## amorphous SiO2 with 4.1 OH per nm², band of the antisymmetric Si-Cl stretch of Cl bonded to Si (one mode per cell) at the reacting site before the step O-H* + O-Si(nPr)Cl2* → (O)2Si(nPr)Cl* + HCl (earlier: Si(nPr)Cl3 binds at O-H and loses Cl as HCl), 1.5 nm² cell
r2SCAN+rVV10 results
remark: not checked against measurements; one small patch, and a learned potential made the glass
IR band intensity per simulation cell (electric field along the surface normal): 6.3 km/mol